Computed values

## HfZrVN3 [No. 156]
DFT-r2SCAN results
remark: not the ground state; doubtful
crystal density: 9.285 g/cc
nearest-neighbor distance averaged over all atoms: 2.182 Å
length of lattice vector a: 3.157 Å
unit cell dimension c: 7.514 Å
mean V-site bond distance (CN = 6): 2.153 Å

## ordered Cs0.5K0.5GeF3 [No. 6]
DFT-r2SCAN results
crystal density: 3.531 g/cc
nearest-neighbor distance averaged over all atoms: 2.046 Å
length of lattice vector a: 5.035 Å
b: 5.791 Å
unit cell dimension c: 7.364 Å
β (conventional cell): 109.1 °